We ran DFT-PBE on AlB2-type TiB2 (space group P6/mmm) (at 16 GPa) and found that its density of electronic states g(E) within roughly 0.2 eV on either side of the Fermi level is 0.123 states/eV per atom.